Simulation summary

1. Ru (P6$_{3}$/mmc, #194), in shear on (11-22) along [-1-123], other stresses relaxed: r2SCAN (remark: past the first instability in r2SCAN) strain energy (at 10.5% shear strain) 99.7 meV/atom, strain energy (at 12.2% shear strain) 133.0 meV/atom, strain energy (at 14% shear strain) 168.8 meV/atom, strain energy (at 15.1% shear strain) 193.3 meV/atom, strain energy (at 16.3% shear strain) 218.7 meV/atom, strain energy (at 17.5% shear strain) 243.7 meV/atom
2. aminated monoclinic HfO$_{2}$(001) slab with 3.8 NH$_{2}$ and 3.8 OH per nm², both in bridge sites, N atom (in C8H25HfN4; bonded to H, 2 C and Hf; donating an H bond to O) of reacted Hf(NMe2)4 (turned into C8H25HfN4 (with H from the slab, on N and O)), coverage 0.95 per nm²: HSE06 ΔSCF on r²SCAN+rVV10 geometries (remark: its lab check passed, but had no case like this; the surface is metastable, as it has a lower form; other products may be lower) core-level N 1s binding energy (from the vacuum level of the adsorbate-free surface, calibrated to one measured line) 404.03 eV
3. CH$_{3}$CHOH on Me-amd-precovered Rh(111) (2.5 Me-amd/nm²), 1.57 nm² cell, Me-amd: N,N'-dimethylacetamidinate: rev-vdW-DF2 net Bader charge on the adsorbate -0.13 e, work function change on adsorption -0.04 eV, highest harmonic wavenumber of the adsorbate 3303 cm-1
4. hydroxylated wurtzite ZnO(10-10) slab with surface densities of 3.0 terminal OH, 3.0 bridging OH and 3.0 H$_{2}$O per nm², surface O atom (bonded to H and Zn, and to Al of the adsorbate; donating an H bond to O; 0.1 Å above the adsorbate-free surface's top heavy atom) beside the adsorbed product of the step O-H* + AlCl3 → O-AlCl2* + HCl, coverage 0.75 per nm²: r²SCAN on r²SCAN+rVV10 geometries (remark: the product may have lower forms) Bader charge of O (ground state) -1.47 e, Bader charge of O (with the core hole, counting its charge) -0.88 e
5. the reaction cyclo[CH(SiH2)CHCHCHCH]* → cyclo[CH(SiH)CHCHCHCH]* + H* on Si-terminated HfSi(210) (axes b < c < a): rev-vdW-DF2 Si-H distance in the transition state (breaking bond) 1.76 Å, magnitude of the transition state's imaginary frequency (rigid slab) 440 cm-1, net Bader charge on the adsorbate in the transition state -0.71 e, zero-point correction to the forward barrier -0.03 eV
6. OH-terminated α-cristobalite SiO$_{2}$(101), 4.9 single SiOH/nm², reaction O-Co(C5H5)* + HCOOH → O-Co(O2CH)* + CpH (co-reactant's ligand exchange; following O-H* + CoCp2 → O-Co(C5H5)* + CpH; the grafted Co is bonded to one O and one OH of the surface), 1.63 nm² cell: r²SCAN+rVV10 (remark: the reference surface isn't in its lowest form) length of the new Co-O bond in the product 2.03 Å
7. β-Si$_{3}$N$_{4}$, P$_\text{Si}$-Ge$_\text{Si}$ associate, net spin 1 μB at charge 0 and 0 μB at charge -1, in a metastable form at charge 0: DD-r²SCAN (remark: one charge is never the lowest (negative U); it has rearranged away from the named sites) transition level above valence band (0/-1) 3.47 eV, transition level below conduction band (0/-1) 3.48 eV
8. amorphous In-Ga-O with In:Ga = 1:1, O atom (bonded to 1 In and 2 Ga; 2.49 Å from the defect) at an O vacancy with one H 2.1 Å away (charge -1; as H on metal; the missing O was bonded to 1 In and 2 Ga; the metals nearest to the vacant site are Ga at 1.4 Å, In at 1.7 Å, Ga at 2.5 Å, Ga at 3.4 Å and Ga at 3.4 Å): LAK on r²SCAN geometries (remark: such values missed their lab check; a learned potential made the glass; the structure isn't a minimum in HSE06; metals trap two of the electrons, and in HSE06 such forms are almost never as stable as charge +1) quadrupole coupling C_Q of ¹⁷O 5.57 MHz
9. Ta(110) with 0.8×10¹⁴ cm⁻² F adsorbed on the terrace, etch step *TaO + *F → TaOF(g) (the Ta is an adatom, and takes F from the terrace), 1.23 nm² cell: r²SCAN+rVV10 Bader charge of the reacting F atom at the transition state -0.82 e
10. transfer of one hydrogen atom from CH$_{4}$* to the surface, leaving CH$_{3}$*, on CoAl(110) (Al/Co-terminated, 4.4 preadsorbed AlCl/nm²), 0.91 nm² cell: r²SCAN+rVV10//rev-vdW-DF2 (remark: the same calculation in rev-vdW-DF2 missed its lab check on clean surfaces' barriers; the slab's lower magnetic state isn't used) reverse activation barrier from the separately adsorbed products 1.13 eV, energy of the transition state relative to the gas-phase reactant 0.39 eV, energy of the transition state less that on the clean surface, both relative to the gas 0.00 eV
11. Ga2O3 (C2/m), β-gallia-type structure, axes b < c < a, β = 104°, in compression along [001], other stresses relaxed: r2SCAN (remark: not checked against measurements; in r2SCAN an instability sets in before the peak) ideal compressive strength (first peak of the true stress) 93.7 GPa, engineering compressive strain at the peak stress 24.5 %, ratio of the ideal strength to the Young's modulus 0.373
12. silver at the coincidence interface joining Ru(0001) to β-Si$_{3}$N$_{4}$(0001), one solute atom per 1.58 nm², matched at 25:3 surface cells, rotated by 30°, Si3N4 strained by 2.6% and 2.6%: RPBE (remark: the same calculation in r2SCAN missed its lab check; an idealized interface, with no sites tried inside the Si3N4; the fracture surfaces are metastable; includes a transfer of charge that parted faces wouldn't have) Rice-Wang change in the work of separation per solute atom (negative if embrittling) (solute on the Si3N4 fracture surface) 0.20 eV
13. clean AlN(11-20), reaction GaCl3(g) → GaCl2* + Cl* (dissociative adsorption; GaCl2 goes to the Al atom and Cl to the N atom) at two bonded surface atoms (bare Al and bare N), 1.07 nm² cell: r²SCAN+rVV10 (remark: charges from the smooth valence density) Bader charge of the reacting N atom at the transition state -1.68 e, Bader charge of the reacting Al atom at the transition state 2.41 e, Bader charge of the reacting Ga atom at the transition state 0.79 e, Bader charge of the reacting Cl atom at the transition state -0.33 e
14. interstitial Sn in organosilicate glass (SiCOH), CH3/Si = 1/3, Fermi level at mid-gap: r2SCAN (remark: not checked against measurements; the glass is a bond-switching model; a higher charge may be more stable; no lower charge was tried) most stable charge state 0.00 e
15. Si(111)-(2×2) with adatoms and rest atoms, originally bare, with an adsorbed HBr density of 7.8 nm⁻², 1.53 nm² cell: r²SCAN+rVV10 (remark: a rebuilt layer, which a real surface needn't reach; from a provisional projection) mean ICOHP of the intact back bonds to Si before the modification (surface Si bonded to 1 H of the added atoms) -5.19 eV, mean ICOHP of the intact back bonds to Si after the modification (surface Si bonded to 1 H of the added atoms) -5.56 eV
16. aqueous cleavage of the Si-Ge bond of Si(OH)2-Ge on an edge of a ten-atom cage cut from silicon and capped with H, as on a (100) face, with Si elsewhere (a cluster model of SiGe) by OH⁻, 3 further explicit waters, etchant at 1 mol/L, associative path: ωB97M-V/SMD//B3LYP-D4 (remark: this method missed its lab check; the change with temperature is unreliable; ωB97M-V's barriers for Ge and SiGe are far above those from measured etch rates) Gibbs energy barrier at 80 °C (largest rise from the reactants or any minimum reached first) 62.2 kJ/mol, log10 of the Eyring rate per bond in s⁻¹ (80 °C, 1 mol/L of etchant) 3.7
17. SiH$_{2}$F$_{2}$(a) → SiHF$_{2}$(a) + H(a) on Ti$_{5}$Si$_{3}$(0001)-Si/Ti: harmonic transition-state theory on optB88-vdW//rev-vdW-DF2 (remark: the same calculation in rev-vdW-DF2 missed its lab check on barriers; the program warned about an electronic state) log10 of the forward rate constant in s⁻¹ (200 °C) 5.8, log10 of the forward rate constant in s⁻¹ (300 °C) 7.2, log10 of the forward rate constant in s⁻¹ (400 °C) 8.2, log10 of the backward rate constant in s⁻¹ (300 °C, per site at unit coverages) -0.9, log10 of the reaction probability per collision from the gas (300 °C) 0.0
18. amorphous In-Ga-O with In:Ga = 2:1, O atom (bonded to 3 In and 1 Ga; 3.41 Å from the defect) at an O vacancy (charge +2; the missing O was bonded to 4 In; nearest metals In at 2.3 Å, In at 2.3 Å, In at 2.5 Å, In at 2.7 Å and Ga at 3.8 Å): r2SCAN (remark: such values missed their lab check; a learned potential made the glass) quadrupole coupling C_Q of ¹⁷O -1.58 MHz, field-gradient asymmetry η 0.59
19. bare Mo(110) slab, C atom (bonded to H and 2 C, and to 2 Mo of the surface; one of 2 alike) of intact adsorbed CpH, coverage 0.89 per nm²: RPBE ΔSCF on r²SCAN+rVV10 geometries (remark: not checked against measurements) core-level C 1s binding-energy shift (relative to C bonded to H and 2 C in gaseous CpH, C-C 1.35 to 1.49 Å, after adding the adsorbate-free surface's work function) -1.16 eV
20. decomposition of N$_{2}$O* to N$_{2}$* + O* over Ir(111) in the presence of coadsorbed cyclopentadienyl (Cp) at 1.9 nm⁻², 1.61 nm² cell: r²SCAN+rVV10//rev-vdW-DF2 (remark: the same calculation in rev-vdW-DF2 missed its lab check on clean surfaces' barriers; the layer has a lower arrangement that the search missed; counts from the reactant's rearranged layer; the top may be too high, as its layer is in a higher form than the reactant's; the clean surface's cell may differ in width) energy of the transition state less that on the clean surface, both relative to the gas -0.19 eV
21. gaseous Mo(CH3S)Cl3: ωB97M-V//ωB97X-D3(BJ) ground-state spin multiplicity 3
22. decomposition of SiH$_{2}$I$_{2}$* to SiH$_{2}$I* + I* over silicon-terminated tetragonal MoSi$_{2}$(112) with preadsorbed chlorine (8.1 atoms/nm²), 1.24 nm² cell: harmonic transition-state theory on RPBE//rev-vdW-DF2 (remark: the layer has a lower arrangement that the search missed; the surface itself rearranges; the layer rearranges into a higher form than its reference, and a lower one may exist; may include a further rebuilding of the surface; the barrier may be too low, as DFT didn't follow the whole path) log10 of the reaction probability per collision from the gas (300 °C, if the layer doesn't block it) -31.7
23. bare GaN(10-10) surface, Ga atom (in CH3Ga; bonded to C, and to 2 N and Ga of the surface) of reacted GaMe3 (split into CH3Ga (on Ga and N) and 2 × CH3 (on Ga)), coverage 1.01 per nm²: r²SCAN+rVV10 (remark: other products may be lower) bond length Ga-C 1.93 Å, bond length Ga-N (to the surface) 1.95 Å, bond length Ga-Ga (to the surface) 2.51 Å, height above the adsorbate-free surface's top heavy atom 1.4 Å
24. 4H-SiC, Au$_\text{i}$ center, 4H polytype, charge +2, spin 1/2, about Cs symmetry, nucleus: Au with 4 C at 2.04 to 2.38 Å and 1 Si at 2.31 Å, part of the defect, 2.1 Å from the atom with the most spin: PBEsol on HSE06 geometries (remark: transition-metal guests' couplings missed their lab check; rough, as it's sensitive to the k-mesh; the orbital term is left out, and may be large) isotropic ¹⁹⁷Au hyperfine coupling a 4.25 MHz, axial ¹⁹⁷Au hyperfine coupling b (A∥ = a + 2b) 18.6 MHz
25. Ru$_{2}$Al$_{3}$ intermetallic (I4/mmm, #139), Os2Al3-type structure, in shear on (110) along [1-10], other stresses relaxed: r2SCAN (remark: this method missed its lab check) ideal shear strength (first peak of the true stress) 17.1 GPa, ratio of the ideal strength to the shear modulus 0.155
26. TiCpCl adsorbed on Si/Ti-terminated C54-TiSi2(131) (axes a < b < c): rev-vdW-DF2 shortest bond from adsorbate Ti to surface Si 2.57 Å, shortest bond from adsorbate Ti to surface Ti 3.00 Å, shortest bond from adsorbate C to surface Ti 2.44 Å, shortest bond from adsorbate H to surface Ti 2.09 Å, shortest bond from adsorbate Cl to surface Ti 2.37 Å, longest Ti-C bond length within the adsorbate 2.39 Å
27. a-Al$_{2}$O$_{3}$ functionalized with OH at 7.2 groups/nm², Hf atom (in a molecule with no bond to the surface; bonded to 12 C) of intact adsorbed HfCp2Me2, coverage 0.90 per nm²: r²SCAN on r²SCAN+rVV10 geometries (remark: one small patch, and a learned potential made the glass; the surface is metastable, as it has a lower form) Bader charge of Hf (ground state) 2.12 e, Bader charge of Hf (with the core hole, counting its charge) 2.00 e, adsorbate's gain of Bader electrons with the core hole (which overstates the charge transfer) 0.06
28. HfN (Fm-3m), La migration by the vacancy mechanism, on Hf's site, paired with a vacancy of Hf: PBEsol on r²SCAN geometries (remark: not checked against measurements) solute-vacancy binding energy (positive if they attract) 0.03 eV
29. non-crystalline Al$_{2}$O$_{3}$ layer over a non-crystalline InGaZn$_{4}$O$_{7}$ underlayer, Ga atom (bonded to 4 O at 1.81 to 1.96 Å; 2.9 Å from the defect's centre; 0.1 Å into the amorphous InGaZn4O7 from the interface) at an O vacancy with added F (charge +1; 0.3 Å into the amorphous Al2O3 from the interface) in a stack: HSE06 (remark: one small model of the interface) intrinsic-atomic-orbital (IAO) charge of Ga (ground state) 1.16 e
30. regular near-interface Si-N bond for nitrided SiO$_{2}$ on polar-face 4H-SiC, 1.6 Å into the amorphous SiO2 from interface 1, the Si face, (0001), of 4H-SiC against nitrided SiO2, total charge 0, reaction: Si-N + H2 → Si-H + H-N: HSE06 (remark: one path at one site in one model; may include a change elsewhere in the stack; not checked against measurements) forward barrier 2.24 eV, reverse barrier 1.40 eV, reaction energy (final less initial state) 0.84 eV
31. monoclinic ZrO2 (P21/c), interstitial N, net spin 0 μB at charge +3 and 1 μB at charge +2: HSE06 mass-weighted displacement ΔQ between the charge states (+3/+2) 2.08 amu^½ Å, largest displacement of an atom between the charge states (+3/+2) 0.14 Å
32. reaction AlH2(EtCp)* → AlH(EtCp)* + H* on Al-terminated NiAl(100): harmonic transition-state theory on rev-vdW-DF2 (remark: this method missed its lab check on barriers; an adsorbate's ring lies on the surface, and has nearly left its metal) log10 of the forward rate constant in s⁻¹ (200 °C) 7.0, log10 of the forward rate constant in s⁻¹ (300 °C) 8.2, log10 of the forward rate constant in s⁻¹ (400 °C) 9.0, log10 of the backward rate constant in s⁻¹ (300 °C, per site at unit coverages) 6.7